compound, space group, system, functional, remark, result
Si₄₀C₄₄H₆₀ model of a-SiC:H at 42 at% H, -, "reaction Si-CH3 + H2 → Si-H + CH4 of one molecule with one Si-CH3 bond, at one 1.88 Å bond picked as typical, with the attacked Si bonded to 4 C, and the leaving C to 3 H and 1 Si at angles of 109°, 112° and 113° to the bond", r2SCAN on r2SCAN+rVV10 geometries, the same calculation in r2SCAN+rVV10 missed its lab check on reaction energies; the glass is a bond-switching model, "final-state energy relative to the free reactant molecule and pristine glass (by-product in the gas phase, negative if exoergic) -0.32 eV"
bixbyite In₂O₃, -, "substitutional Al on the In site (Al_In), S6-symmetric In site, neutral", GGA-PBEsol, -, interatomic separation r(Al-O) for the 6 O atoms closest to Al 1.99 Å; longitudinal force constant ΦL(Al–O) for the 6 O atoms nearest to Al 1.2 eV/Å²
perovskite SrTiO3 with 1 Ge for Ti in 8 formula units, -, "stress-free, space group R3, pseudocubic axes a ≤ b ≤ c", GGA-PBEsol, not checked against measurements; its symmetry isn't settled, "a-axis length 3.879 Å; lattice constant b 3.879 Å; lattice parameter c 3.879 Å; cell volume divided by the number of formula units 58.36 Å3; mean octahedron–anion–octahedron bond angle 172.4 °; largest deviation of α, β or γ from 90° 0.1 °"
a-TiO₂ (4.1 OH/nm²), -, "reaction [C6H6N]* + MoCl5 → Cl* + [C6H6N]MoCl4 at a full inhibitor layer of aniline (bound by aniline + OH* → C6H6N* + H2O; 2.7 per nm²), 1.46 nm² cell", rev-vdW-DF2//r2SCAN+rVV10, "not checked against measurements; from a constrained structure, not a true saddle; one patch of a glass that a learned potential made; the products lie above the transition state", transition-state energy referenced to the reactants at infinite separation -1.17 eV
Hi⁺ bonded to O at the 180° domain boundary on the (010) plane in polar Pca2₁ ZrO₂, -, "with the tetragonal pattern reversed and the polar layers in register, which is locally Pbca, charge +1, defect at (0.25, 0.75, 0.25) of the non-polar parent's cell, 3-fold O site, one defect per 54 Å² of wall", HSE06 on r2SCAN+rVV10 geometries, "not checked against measurements; uncorrected for its images' field, which can attract the wall", "binding energy of the defect to the domain wall, positive for attraction 0.021 eV; abs(ΔE) between the two domains 0.001 eV"
amorphous InGaZnO4, -, "O atom (bonded to 2 In and 2 Ga; 2.59 Å from the defect) at an O vacancy holding two H (charge 0; as two H on metals; the missing O was bonded to 3 In and 1 Zn; nearest metals Zn at 1.9 Å, In at 2.2 Å, In at 2.2 Å, In at 2.3 Å and Zn at 3.0 Å)", HSE06 on r2SCAN geometries, "such values missed their lab check; a learned potential made the glass; the sign means little, as η is near 1", C_Q(¹⁷O) 2.52 MHz
"aqueous conversion of [Fe(CN)2(H2O)4] (octahedral, quintet, ligand bound by 2 C) to [Fe(CN)2(H2O)4] (octahedral, singlet, ligand bound by 2 C)", -, "ligand, in any protonation state: cyanide", r2SCAN-D4/SMD//B3LYP-D4 with no outer waters, not checked against measurements, standard Gibbs energy change at 25 °C 26.1 kJ/mol
orthorhombic ZrSi, Cmcm, stoichiometric crystal, r2SCAN + transition-state theory with r2SCAN vibrations, this method missed its lab check on diffusion in compounds; a lower path may exist, "local Arrhenius slope −kB ∂ln D/∂(1/T) at 300 °C for net-transport, non-tracer D of whole formula units along c 5.62 eV; log10[Df.u. (cm² s⁻¹)] for net mass transport, not tracer diffusion, at 100 °C, ∥ c -75.7; log10[Df.u. (cm² s⁻¹)] for net mass transport, not tracer diffusion, at 300 °C, ∥ c -49.3; log10[Df.u. (cm² s⁻¹)] for net mass transport, not tracer diffusion, at 400 °C, ∥ c -41.9; c-axis Arrhenius prefactor of the net-transport diffusivity of formula units, non-tracer 1 cm²/s; diffusional activation volume, net transport of stoichiometric formula units rather than tracer, c direction 1.22 atomic volumes"
methylated a-SiO₂ (SiOCH model) with 2.8 Si-CH₃ and 1.4 OH per nm², -, "reaction O-H* + SiH2(NEt2)2 → O-SiH(NEt2)2* + H2 (SiH2(NEt2)2 = bis(diethylamino)silane), 1.45 nm² cell, gas at 10 Pa", transition-state theory on ωB97M-V//r2SCAN+rVV10, r2SCAN+rVV10 missed its lab check on sticking probabilities; one patch of a glass that a learned potential made; the slab may have a lower form; with estimated vibrations, "log₁₀ of the net reaction rate per surface site (s⁻¹) at 150 °C, side reactions ignored -10.4; log₁₀ of the net reaction rate per surface site (s⁻¹) at 250 °C, side reactions ignored -9.1; log₁₀ of the net reaction rate per surface site (s⁻¹) at 350 °C, side reactions ignored -8.2; log₁₀ of the net reaction rate per surface site (s⁻¹) at 450 °C, side reactions ignored -7.5"
"native oxide of molybdenum, modeled as amorphous MoO₃ with 4.1 OH per nm²", -, "reaction [C6H6N]* + MoO2Cl2 → Cl* + [C6H6N]MoO2Cl at a full inhibitor layer of aniline (bound by aniline + OH* → C6H6N* + H2O; 2.7 per nm²), 1.46 nm² cell", rev-vdW-DF2//r2SCAN+rVV10, not checked against measurements; an unconfirmed saddle; one patch of a glass that a learned potential made, transition-state energy referenced to the reactants at infinite separation 0.47 eV; transition-state energy relative to the adsorbed state 1.14 eV
cristobalite-like GeSe₂, I4̄2d, "substitutional Sn on the Ge site (Sn_Ge), with the pure elements as reservoirs", rev-vdW-DF2 with HSE06 band edges, not checked against measurements, defect formation energy E^f for a mid-gap Fermi level -0.09 eV; lowest-formation-energy charge state at midgap 0.00 e
gas-phase dissociative ionization e⁻ + MoOCl(NEt2) → MoCl(NEt2)⁺ (rearranged) + O + 2 e⁻, -, -, r2SCAN-D4//ωB97X-D3(BJ), not checked against measurements; a ground state's spin is unsure, thermochemical threshold at 0 K 13.14 eV
"H-passivated Si(001)-2×1, except at the reaction site, with a single Ga atom in the closest non-bonded top-layer site of the same type", -, "reaction SiHCl3(g) → SiHCl2* + Cl* (dissociative adsorption) at the two atoms of one dimer (bare Si and bare Si), no H on Ga, 2.36 nm² cell", rev-vdW-DF2//r2SCAN+rVV10, not checked against measurements, "ΔE_ads before reaction (negative if bound) -0.46 eV; overall reaction energy, from the separated reactants to the product -2.28 eV"
monoclinic ZrO₂, P2₁/c, "pair made of interstitial H and substitutional N on the O site (Hᵢ–N_O), charge +2, at a 3-fold site of O, C1 symmetry, atom: the defect's N, with 1 H, 1 O and 2 Zr as neighbours", r²SCAN, -, largest eigenvalue of the on-site force-constant matrix (all other atoms held fixed) 50.2 eV/Å²; self-force constant along the middle principal axis with the rest of the lattice frozen 25.4 eV/Å²; on-site force constant along the softest direction (all other atoms fixed) 14.2 eV/Å²
clean molybdenum (110) surface, -, "dicarbonyl(methylcyclopentadienyl)(nitrosyl)molybdenum adsorbed on a full inhibitor layer of bis(dimethylamino)dimethylsilane (bound by SiMe2(NMe2)2 → SiC6H17N2* + ½ H2; 2.0 per nm²), less one molecule per cell,, 1.54 nm² cell, gas at 10 Pa", transition-state theory on optB88-vdW//r2SCAN+rVV10, not checked against measurements; the adsorbed molecule has taken so much charge that it has all but reacted; with estimated vibrations, "log10(equilibrium coverage) of the molecularly adsorbed species at 250 °C, as a fraction of sites and with reactions neglected 0.0"
C dangling bond back-bonded to three Si atoms near the SiO₂/4H-SiC(11̄00) interface, -, 1.4 Å into the 4H-SiC from interface 2, HSE, one site in one model; one charge is only metastable; this method failed its lab check, "Et − Ev (+1/0), 4H-SiC -0.20 eV; +1/0 charge-transition level with respect to the 4H-SiC CBM, positive below it 3.33 eV; (+1/0) charge transition level above the a-SiO₂ VBM 2.30 eV; CTL (+1/0) depth below the a-SiO₂ CBM 5.17 eV"
aqueous-phase scission of the titanium–oxygen bond in Ti(OH)₃-OTi(OH)₃ (a molecular model for TiO₂) by NH₃, -, "3 further explicit waters, etchant at 1 mol/L, a path on which the metal first binds the new group", r2SCAN-D4/SMD//B3LYP-D4, "this method missed its lab check; the change with temperature is unreliable; the metal has fewer neighbors than in many solids, so may react far more easily than its film; the metal may hold too few waters; ωB97M-V's barriers on metals are below measured ones; forms with a further bridge, which can be much lower, were left out", common logarithm of the transition-state theory (TST) rate per bond per second in 1 molar etchant at 80 °C 3.8
the reaction IrF6* + Al* → IrF5* + AlF* on Ir(111), -, -, RPBE//rev-vdW-DF2, "the barrier may be too low, as DFT didn't follow the whole path", E_act vs. separately adsorbed reactants 0.40 eV
"Sc:AlN (layered hexagonal, held planar, 50 cat.% Sc, full dopant columns along [0001])", -, "stress-free, Al24Sc24N48 cell", HSE06 on r2SCAN+rVV10 geometries, this method missed its lab check, theoretical band gap (counting any defect levels) 2.1 eV
wurtzite GaN with Y on 41.7% of the cation sites, -, "stress-free, one quasi-random Ga28Y20N48 cell", r²SCAN, not checked against measurements, piezoelectrically stiffened longitudinal sound velocity along the c axis 6.23 km s⁻¹
the reaction RhF6* + BH2* → RhF5* + BH2F* on Rh(111), -, -, r2SCAN+rVV10//rev-vdW-DF2, this method puts whole depositions too far uphill; the energy of spin polarization is rev-vdW-DF2's; the slab's lower magnetic state isn't used, reaction energy with each species adsorbed separately -0.57 eV
regular Ga-O bond near the a-Al₂O₃/a-In₃GaZn₂O₈ interface, -, "0.4 Å into the amorphous Al2O3 from interface 1, total charge 0, reaction: Ga-O + NH3 → Ga-NH2 + H-O", HSE, one path at one site in one model; a doubtful saddle; no saddle lies above both ends; the products have a lower arrangement; not checked against measurements, barrier height for the reverse reaction 0.00 eV
(0001) surface of graphite, -, "one impact of a neutral 5 eV Ar atom, incident at 60° from the normal, on a line that passes 1.62 Å from C at the top and 0.99 Å from C at the top, slab at 0 K", r2SCAN molecular dynamics, "one trajectory, not a mean", largest depth attained by Ar along the inward normal from the uppermost host atom (negative above it) -2.26 Å; projectile–C distance of closest approach 2.45 Å
the aqueous oxidation of the Si-Si bond of SiH(SiH3)2-SiH3 (a cluster model of silicon) by H2O2 with NH3, -, "3 further explicit waters, etchant at 1 mol/L, its parts already together, multistep oxidation", r2SCAN-D4/SMD//B3LYP-D4, this method missed its lab check, maximum Gibbs energy rise from the reactants or any minimum to a later transition state at 25 °C 51.4 kJ/mol; log10 of the Eyring rate constant per bond (s⁻¹) at 25 °C and 1 M preassociated etchant 3.8
loss of Cl⁻ from AsH₂Cl on gas-phase electron attachment to leave neutral AsH₂, -, -, CCSD(T)//ωB97X-D3(BJ), not checked against measurements, thermochemical threshold at 0 K -0.45 eV
the reaction 9 Cu(P(CH3)3)Cp(g) + 13 [Al(CH3)2Cl]2(g) → Cu9Al4(s) + 9 AlCp(g) + 13 Al(CH3)Cl2(g) + 9 P(CH3)3(g) + 39 CH3(g), -, -, optB88-vdW//rev-vdW-DF2, "this method missed its lab check, putting depositions too far uphill", electronic energy of reaction 89.49 eV; Gibbs free energy change at 200 °C for gaseous reactants and products each at 1 bar 51.36 eV; Gibbs free energy change at 300 °C for gaseous reactants and products each at 1 bar 44.47 eV; Gibbs free energy change at 400 °C for gaseous reactants and products each at 1 bar 37.70 eV
Ta(110) with a terrace Cl coverage of 4.9 nm⁻², -, "etch step *TaCl3 + *Cl → TaCl4(g) (the Ta is an adatom, and takes Cl from the terrace), 1.23 nm² cell", RPBE//r2SCAN+rVV10, not checked against measurements; the open-shell product is less sure, overall reaction energy to the desorbed products 2.01 eV; energy to desorb the gaseous product from its lowest-energy adsorbed form found 1.97 eV
a-WO₃ with 4.1 OH/nm² (W native oxide model), -, "reaction BuSH → SBu* + H* (by S-H scission; BuSH = butanethiol), 1.46 nm² cell", HSE06-D3(BJ)//r2SCAN+rVV10, r2SCAN+rVV10 missed its lab check on barriers; one patch of a glass that a learned potential made, transition-state energy relative to the adsorbed state 1.31 eV; transition-state energy referenced to the reactants at infinite separation 0.30 eV
nitrided SiO2 on Si(001), -, model's 2 Si atoms bonded to three Si and one N in the Si in a stack, PBEsol on HSE06 geometries, atoms' shifts narrowly missed their lab check; one small model of the interface; the frozen core made Si's shifts 12% too large in test molecules, average initial-state binding-energy shift ΔEB of the Si 2p level from its mean in the silicon interior 0.54 eV; minimum initial-state ΔBE(Si 2p) vs. mean line in the Si interior 0.52 eV; upper end of the range of initial-state Si 2p BE shifts from the mean line inside the Si 0.57 eV
bare TiN(100), -, "reaction [C4H7O]* + Ru(dmbd)(CO)3 → [C4H7O]Ru(dmbd)(CO)2* + CO (Ru(dmbd)(CO)3 = tricarbonyl(2,3-dimethylbutadiene)ruthenium) at a full inhibitor layer of butanal (bound by butanal → C4H7O* + ½ H2; 5.6 per nm²), 1.78 nm² cell", rev-vdW-DF2//r2SCAN+rVV10, not checked against measurements; a spectator ligand has slipped on or left its metal, "transition-state energy referenced to the reactants at infinite separation 2.82 eV; transition-state energy relative to the adsorbed state 3.39 eV; final-state energy with products adsorbed, relative to reactants at infinite separation 2.75 eV; E(separated products) − E(separated reactants) 2.77 eV"
hydroxylated monoclinic HfO₂(1̄11) (2.3 terminal OH and 2.3 bridging OH per nm²) with adsorbed H₂Se, -, "coverage 0.76 per nm², intact", r2SCAN+rVV10, "at best metastable, as a reacted form is lower in r2SCAN+rVV10", shortest bond from adsorbate Se to surface Hf 3.03 Å; largest change in Se–H bond distance upon adsorption 0.011 Å
wurtzite GaN, -, "(0001) film at +3% biaxial strain, single domain", GGA-PBEsol, not checked against measurements, "piezoelectric tensor element e33 1.10 C m⁻²; piezoelectric tensor element e31 -0.14 C m⁻²; piezoelectric tensor element e15 -0.14 C m⁻²; substrate-clamped piezoelectric coefficient (e31,f) -0.41 C m⁻²"